Computed values

| compound | space group | case | functional | result |
|---|---|---|---|---|
| HgSn4SeTe4 | I4mm | - | DFT-PBEsol | density of states within about 0.2 eV of the Fermi level 0.307 states/eV per atom |
| Ba3As5PN8O6 | P1 | - | DFT (r2SCAN) | energy of formation -1.10 eV/atom |
| Ta2Sn2S7Se | P3m1 | -0.75% uniaxial strain along [11-20] | r2SCAN+D3(BJ) | density of states within about 0.4 eV of the Fermi level 0.298 states/eV per atom; energy relative to the unstrained cell 0.489 meV/atom; uniaxial stress, positive in tension -1.032 GPa |
| ZrSi3C4 | P-4m2 | - | GFN1-xTB (tight binding) | lowest optical phonon at the zone centre (negative if imaginary) 97.60 cm⁻¹ |